compound  symmetry  system  functional  remark  result  observed
stannite-type SnZnAg2S4  -  -  B3LYP  -  calculated largest eigenvalue gap in the neighborhood of the Fermi level 1.632 eV; calculated energy separation between the highest filled and lowest empty states 1.632 eV  -
fergusonite NbYO4  C2/c  Ni_Nb defect, 1 in 4  HSE06  doubtful: it includes the strain energy of another functional's geometry  substitution energy 11.22 eV  -
SnCu2Sc2  P4/mbm  (101) surface plane, 7.8 Å film  r2SCAN  -  DOS near EF (about ±0.2 eV) 0.601 states/eV per atom  -
R-Nb2O5  -  P_O defect (next to 3 Nb), 1 in 30  HSE06  doubtful: the result may have an error that comes from the set-up or the analysis  mean distance between the dopant and its 3 nearest neighbours 2.494 Å  -
Ga2In3AsSb4  Cm  (010) surface plane, 8.9 Å film  HSE06  -  CBM depth below vacuum 3.72 eV  -
MgLa2Sn9  P4/mmm  neutral Sn vacancy (site 3 of 4), 24-atom cell, from the pure elements  MS-PBEl  doubtful: it includes the strain energy of another functional's geometry  formation enthalpy 1.29 eV  -
RhAg8  I4/mmm  (001) surface, 4.1 Å film  r2SCAN  doubtful  DOS near EF (about ±0.2 eV) 0.526 states/eV per atom  -
AuAgCa2As2  P-6m2  (11-20) surface plane, 8.8 Å film  rev-vdW-DF2  -  CBM depth below vacuum 3.90 eV  -
Ag3Hg2In3Te8  P-4  -  r2SCAN  -  cell length a 6.534 Å; lattice parameter c 12.90 Å  -
perovskite CuSeO3  -  Te_Se defect, 12.5% Te  HSE06  doubtful  calculated largest eigenvalue gap in the neighborhood of the Fermi level 2.961 eV  undoped CuSeO3 (phase not stated): band gap = 3.9 eV
ZrSc2S3  P63/mmc  neutral S_i defect, 36-atom cell  r2SCAN  doubtful: the result may have an error that comes from the set-up or the analysis  largest displacement of a host atom 2.489 Å  -
PtS  P42/m  Mo_Pt defect (site 3 of 3), 1 in 16  HSE06  doubtful: it includes the strain energy of another functional's geometry  substitution energy 1.21 eV  -